DFT results

Cd₂Zn₂Se₃Te (C2) by r2SCAN meta-GGA => harmonic mean of the directional hole effective masses 0.253 m0, Voigt–Reuss–Hill shear modulus 20.70 GPa, isotropic Young's modulus in the Voigt–Reuss–Hill (VRH) scheme 55.09 GPa, VRH Poisson's ratio 0.331, longitudinal sound velocity vl (polycrystalline) 3.845 km s⁻¹
MgZn₃Ge₄O₁₂ (C2) by r2SCAN meta-GGA (remark: doubtful) => harmonic mean of the directional hole effective masses 2.047 m0
ZnHgSnGeP₄ (I4̄) by DFT (PBEsol) => harmonic mean of the directional hole effective masses 0.114 m0, Voigt–Reuss–Hill shear modulus 40.02 GPa, isotropic Young's modulus in the Voigt–Reuss–Hill (VRH) scheme 101.8 GPa, stiffness matrix element C11 110.1 GPa, stiffness matrix element C12 56.62 GPa, stiffness matrix element C13 56.82 GPa
RaIn2H6 (R3m) by r2SCAN+SOC => harmonic mean of the directional hole effective masses 1.167 m0